DFT results

At the DFT-r2SCAN level, Sr2Rh3Si in R-3m shows a computed band-gap energy of 0.00 eV.
At the r2SCAN+U level, ZnNiTcO4 in P1 shows a computed band-gap energy of 1.51 eV.
At the DFT-HSE06 level, Sr2CuRh3O8 in Cm shows a computed band-gap energy of 0.92 eV.
At the GW (G0W0@r2SCAN) level, Tl2HgSiSe4 in I-42m shows a computed band-gap energy of 1.74 eV.
At the DFT-HSE06 level, C28H28N2O4 in P-1 shows a computed band-gap energy of 3.38 eV.
At the DFT-HSE06 level, SrBe6ON4 in C2/c shows a computed band-gap energy of 4.51 eV.
According to DFT-HSE06, 12R-Ba4CeMn3O12 has a computed band-gap energy of 3.79 eV.
At the DFT-HSE06 level, KMnClF2 in P4/mmm shows a computed band-gap energy of 5.37 eV.
According to DFT-HSE06, C13H8Cl4N2 in P-1 has a computed band-gap energy of 3.83 eV.
According to r2SCAN+rVV10, NaCaPuBr6 in P-31c has a computed band-gap energy of 1.10 eV.
According to r2SCAN+rVV10, TaBrCl4 in P-1 has a computed band-gap energy of 2.72 eV.
At the DFT-HSE06 level, VPO4 in Cc shows a computed band-gap energy of 3.57 eV.
At the r2SCAN+rVV10 level, K2SiCl6 in Fm-3m shows a computed band-gap energy of 3.41 eV.
At the DFT-r2SCAN level, TaNb2Al2 in P4/mbm shows a computed band-gap energy of 0.00 eV.
According to DFT-r2SCAN, KTl(CN)4 in I41/a has a computed band-gap energy of 5.96 eV.
According to DFT-r2SCAN, Ca2Zn3InGa4 in P-4m2 has a computed band-gap energy of 0.00 eV.